Computed values

## copper native-oxide model Cu$_{2}$O(100) (5.6 bridging OH nm⁻²) with the O-MoF$_{5}$* formed by O-H* + MoF$_{6}$ → O-MoF$_{5}$* + HF, reaction MoF5* + H2 → MoHF4* + HF, 1.43 nm² supercell, gas pressure 10 Pa
transition-state theory on rev-vdW-DF2//r2SCAN+rVV10 results
remark: not checked against measurements; other bonds change too; the precursor's own reaction is doubtful
Arrhenius activation energy for product desorption into the gas phase at 250 °C: 0.70 eV
lg(k$_{des}$/s⁻¹) for gaseous product desorption, T = 250 °C: 8.8

## F-terminated amorphous Al$_{2}$O$_{3}$ (7.2 F nm⁻²), reaction RuCp2 → Ru(C5H5)* + C5H5* (RuCp2 = bis(cyclopentadienyl)ruthenium), lateral cell area: 1.11 nm²
rev-vdW-DF2//r2SCAN+rVV10 results
remark: not checked against measurements; a structure isn't fully relaxed; one patch of a glass that a learned potential made; the slab has a lower form
E(adsorbed products) − E(separated reactants): 2.05 eV

## amorphous HfO2 with 6.7 OH per nm², trimethylgallium adsorbed on a full inhibitor layer of butanethiol (bound by BuSH + OH* → C4H9S* + H2O; 3.3 per nm²), 1.19 nm² cell, gas at 10 Pa
transition-state theory on optB88-vdW//r2SCAN+rVV10 results
remark: not checked against measurements; one patch of a glass that a learned potential made; with estimated vibrations
log10(θ) at adsorption-desorption equilibrium for the intact molecule, 250 °C, reactions ignored: -5.9

## pristine Mo(110), reaction MoO2Cl2 → MoO2Cl* + Cl* at a full inhibitor layer of pinacolborane (bound by HBpin → BC6H12O2* + ½ H2; 2.6 per nm²), less one molecule per cell,, lateral cell area: 1.54 nm²
optB88-vdW//r2SCAN+rVV10 results
remark: not checked against measurements
E(adsorbed products) − E(separated reactants): -5.30 eV

## clean TiN (100) facet, reaction MoCl5 → MoCl4* + Cl* at a full inhibitor layer of phenylphosphonic acid (bound by PhPO3H2 → PC6H6O3* + ½ H2; 4.5 per nm²), 1.78 nm² supercell, gas pressure 10 Pa
transition-state theory on r2SCAN+rVV10 results
remark: not checked against measurements; each molecule is taken to wait as the bound ion; from a constrained structure, not a true saddle; the adsorbed precursor is ionized, so this holds only at about one per cell; the top may be a constrained point on the way into the layer; with estimated vibrations
Arrhenius activation energy for reaction from the adsorbed state (400 °C): 1.44 eV
log10 of the attempt frequency for reaction from the adsorbed state in s⁻¹ at 400 °C: 11.2
log10 of the surface reaction rate constant relative to the adsorbed state, k in s⁻¹, T = 400 °C: 0.4
log10 of the one-way (forward) rate per site in s⁻¹ at 400 °C, with no reverse reaction: 0.3

## a-SiO$_{2}$ with an OH site density of 4.1 sites/nm², reaction AlHMe2 → AlC2H6* + H* (AlHMe2 = hydridodimethylaluminium), 1.45 nm² supercell, gas pressure 10 Pa
transition-state theory on rev-vdW-DF2//r2SCAN+rVV10 results
remark: this method missed its lab check on sticking probabilities; one patch of a glass that a learned potential made; the slab has a lower form; with estimated vibrations
log10 of the net turnover frequency in s⁻¹ at 150 °C, neglecting competing reactions: -1.3
log10 of the net turnover frequency in s⁻¹ at 250 °C, neglecting competing reactions: -1.2
log10 of the net turnover frequency in s⁻¹ at 350 °C, neglecting competing reactions: -1.3
log10 of the net turnover frequency in s⁻¹ at 450 °C, neglecting competing reactions: -1.3

## AlN(0001), with NH2 on three in four of the top Al atoms and NH3 on the rest, carrying the product of N-H* + Ru(EtCp)(dmpd) → N-Ru(EtCp)* + Hdmpd, reaction Ru(EtCp)* + H2 → RuH* + EtCpH, 1.00 nm² cell
rev-vdW-DF2//r2SCAN+rVV10 results
remark: not checked against measurements; a structure isn't fully relaxed; the polar slab has an unscreened field; the precursor's own reaction is doubtful
reaction energy from the separated reactants to the separated products: 3.14 eV
gaseous product desorption energy: 2.20 eV

## O-MoCl$_{4}$*-bearing amorphous WO$_{3}$ surface (4.1 OH per nm², representing native WOx) formed by O-H* + MoCl$_{5}$ → O-MoCl$_{4}$* + HCl, H2 adsorbed, 1.46 nm² supercell, gas pressure 10 Pa
transition-state theory on HSE06-D3(BJ)//r2SCAN+rVV10 results
remark: not checked against measurements; one patch of a glass that a learned potential made; the precursor's own reaction is doubtful
log10(θ) at adsorption-desorption equilibrium for the intact molecule, 250 °C, reactions ignored: -6.5

## bare Cu(111), bis(cyclopentadienyl)dimethylhafnium adsorbed on a full inhibitor layer of pyridine (bound by pyridine → C5H4N* + ½ H2; 4.7 per nm²), less one molecule per cell,, 1.48 nm² cell
transition-state theory on optB88-vdW//r2SCAN+rVV10 results
remark: not checked against measurements; with estimated vibrations
Arrhenius desorption activation energy of the intact molecule at 250 °C: 0.78 eV
base-10 logarithm of the rate constant for desorption of the intact molecule in s⁻¹ at 150 °C: 8.5
base-10 logarithm of the rate constant for desorption of the intact molecule in s⁻¹ at 250 °C: 10.3
base-10 logarithm of the rate constant for desorption of the intact molecule in s⁻¹ at 350 °C: 11.5

## uncovered cubic TaN(100) in a distorted form, reaction MoCl5 → MoCl4* + Cl* at a full inhibitor layer of 3-hexyne (bound by hexyne → C6H9* + ½ H2; 3.2 per nm²), 1.54 nm² supercell, gas pressure 10 Pa
transition-state theory on rev-vdW-DF2//r2SCAN+rVV10 results
remark: not checked against measurements; each molecule is taken to wait as the bound ion; from a constrained structure, not a true saddle; its electronic state is in doubt; the adsorbed precursor is ionized, so this holds only at about one per cell; the ideal slab's distortion is peculiar to this cell; the inhibitors move aside, over an unknown barrier; the product can fall back, so it assumes a further step that takes 1 s; the top may be a constrained point on the way into the layer; with estimated vibrations
log10 of the net turnover frequency in s⁻¹ at 250 °C, neglecting competing reactions: -21.3
log10 of the net turnover frequency in s⁻¹ at 400 °C, neglecting competing reactions: -20.0
log10 of the net turnover frequency in s⁻¹ at 550 °C, neglecting competing reactions: -19.2

## hydroxylated wz-ZnO(0001) slab with a bridging OH surface density of 5.6 nm⁻², reaction O-[C3H9Si]* + HfCl4 → O-HfCl3* + [C3H9Si]Cl at a full inhibitor layer of (dimethylamino)trimethylsilane (bound by SiMe3(NMe2) + H* → SiC3H9* + C2H7N; 2.8 per nm²), less one molecule per cell,, lateral cell area: 1.44 nm²
rev-vdW-DF2//r2SCAN+rVV10 results
remark: not checked against measurements; other bonds change too; the polar slab has an unscreened field
E(adsorbed products) − E(separated reactants): -1.41 eV
reaction energy from the separated reactants to the separated products: -1.44 eV

## bare W(110), reaction Hf(MeCp)2Me2 → Hf(MeCp)Me2* + MeCp* (Hf(MeCp)2Me2 = dimethylbis(methylcyclopentadienyl)hafnium) at a full inhibitor layer of acetylacetone (enol) (bound by Hacac → C5H7O2* + ½ H2; 2.7 per nm²), 1.48 nm² cell
optB88-vdW//r2SCAN+rVV10 results
remark: not checked against measurements; from a constrained structure, not a true saddle; the inhibitors move aside, over an unknown barrier
apparent activation energy relative to the separated reactants: 6.89 eV
activation barrier from the adsorbed state: 7.74 eV

## amorphous Si$_{2}$N$_{2}$O surface terminated with 1.7 NH$_{2}$, 3.4 OH and 3.4 NH groups per nm², bis(cyclopentadienyl)ruthenium adsorbed, lateral cell area: 1.18 nm²
r2SCAN+rVV10 results
remark: not checked against measurements; one patch of a glass that a learned potential made; the slab has a lower form
molecular adsorption energy (negative if bound): -0.81 eV

## disordered RuO$_{2}$ layer on Ru(0001), with 3.8 OH per nm² (a model of ruthenium's native oxide), reaction C6H6N* + H2 → aniline + H* at a full inhibitor layer of aniline (bound by aniline + OH* → C6H6N* + H2O; 3.8 per nm²), 1.57 nm² supercell, gas pressure 10 Pa
transition-state theory on r2SCAN+rVV10 results
remark: this method missed its lab check on layers' densities and losses; its electronic state is in doubt; one patch of a glass that a learned potential made
lg(k$_{des}$/s⁻¹) for gaseous product desorption, T = 250 °C: 0.3
log10 of the reactive sticking coefficient at 250 °C: -7.5

## hydroxylated monoclinic ZrO2(-111), with 4.5 bridging OH per nm², carrying the product of O-H* + MoCp2H2 → O-MoH2(C5H5)* + CpH, reaction MoH2(C5H5)* + H2 → MoH3* + CpH, 1.33 nm² supercell, gas pressure 10 Pa
transition-state theory on optB88-vdW//r2SCAN+rVV10 results
remark: not checked against measurements; the saddle covers only part of the step
log10 of the net turnover frequency in s⁻¹ at 150 °C, neglecting competing reactions: -12.6
log10 of the net turnover frequency in s⁻¹ at 250 °C, neglecting competing reactions: -8.8
log10 of the net turnover frequency in s⁻¹ at 350 °C, neglecting competing reactions: -6.2
log10 of the net turnover frequency in s⁻¹ at 450 °C, neglecting competing reactions: -4.4

## a-Ta$_{2}$O$_{5}$ with an OH site density of 4.7 sites/nm², reaction [C4H10O3P]* + Ru(tmm)(CO)3 → [C4H10O3P]Ru(tmm)(CO)2* + CO (Ru(tmm)(CO)3 = tricarbonyl(trimethylenemethane)ruthenium) at a full inhibitor layer of butylphosphonic acid (bound by BuPO3H2 + OH* → PC4H10O3* + H2O; 4.7 per nm²), less one molecule per cell,, lateral cell area: 1.27 nm²
ωB97M-V//r2SCAN+rVV10 results
remark: not checked against measurements; one patch of a glass that a learned potential made; the reference layer relaxed to a lower form; the slab has a lower form
E(adsorbed products) − E(separated reactants): 1.09 eV

## bare Co(0001), reaction C2H5O* + H2O → EtOH + OH* at a full inhibitor layer of ethanol (bound by EtOH → C2H5O* + ½ H2; 5.4 per nm²), 1.47 nm² cell, gas at 10 Pa
transition-state theory on rev-vdW-DF2//r2SCAN+rVV10 results
remark: r2SCAN+rVV10 missed its lab check on layers' densities and losses; includes a rearrangement of the surface; the loss may only thin the layer; the top comes before the co-reactant splits
log10 of the net turnover frequency in s⁻¹ at 150 °C, neglecting competing reactions: -2.8
log10 of the net turnover frequency in s⁻¹ at 250 °C, neglecting competing reactions: -2.2
log10 of the net turnover frequency in s⁻¹ at 350 °C, neglecting competing reactions: -1.7
log10 of the net turnover frequency in s⁻¹ at 450 °C, neglecting competing reactions: -1.4

## clean NiAl (110) facet, MoO2Cl2 adsorbed on a full inhibitor layer of butanethiol (bound by BuSH → C4H9S* + ½ H2; 6.5 per nm²), less one molecule per cell,, lateral cell area: 0.92 nm²
optB88-vdW//r2SCAN+rVV10 results
remark: not checked against measurements; it binds more strongly between the inhibitors; the adsorbed precursor is ionized, so this holds only at about one per cell; the reference layer relaxed to a lower form
molecular adsorption energy (negative if bound): -0.98 eV

## Si(110) surface with each topmost Si atom capped by one hydrogen atom, (cyclopentadienyl)tris(dimethylamido)hafnium adsorbed, 1.25 nm² supercell, gas pressure 10 Pa
transition-state theory on HSE06-D3(BJ)//r2SCAN+rVV10 results
remark: not checked against measurements
log10(θ) at adsorption-desorption equilibrium for the intact molecule, 250 °C, reactions ignored: -8.9

## bare Ru(0001), bis(hexafluoroacetylacetonato)copper adsorbed on a full inhibitor layer of (dimethylamino)trimethylsilane (bound by SiMe3(NMe2) → SiC5H14N* + ½ H2; 1.9 per nm²), less one molecule per cell,, 1.57 nm² cell
optB88-vdW//r2SCAN+rVV10 results
remark: not checked against measurements
molecular adsorption energy (negative if bound): -3.37 eV

## amorphous Si3N4 with 4.3 NH2 and 4.3 NH per nm², carrying the product of RuCpEt(CO)2 → RuC9H10O2* (with new covalent bonds), H2 adsorbed, 1.16 nm² supercell, gas pressure 10 Pa
transition-state theory on ωB97M-V//r2SCAN+rVV10 results
remark: not checked against measurements; one patch of a glass that a learned potential made; the reference surface relaxed to a lower form; the slab has a lower form
log10(θ) at adsorption-desorption equilibrium for the intact molecule, 250 °C, reactions ignored: -7.6

## a-MoO$_{3}$ surface (4.1 OH nm⁻²) representing the native oxide of molybdenum, reaction O-H* + MoO2Cl2 → O-MoO2Cl* + HCl at a full inhibitor layer of bis(dimethylamino)dimethylsilane (bound by SiMe2(NMe2)2 + H* → SiC4H12N* + C2H7N; 2.0 per nm²), less one molecule per cell,, 1.46 nm² supercell, gas pressure 10 Pa
transition-state theory on rev-vdW-DF2//r2SCAN+rVV10 results
remark: not checked against measurements; one patch of a glass that a learned potential made; with estimated vibrations
Arrhenius activation energy for reaction from the adsorbed state (400 °C): 0.23 eV
log10 of the surface reaction rate constant relative to the adsorbed state, k in s⁻¹, T = 400 °C: 10.3
log k$_{b}$ (base 10, backward reaction, s⁻¹) at 400 °C: 10.2
log10 of the reactive sticking coefficient at 400 °C: -3.0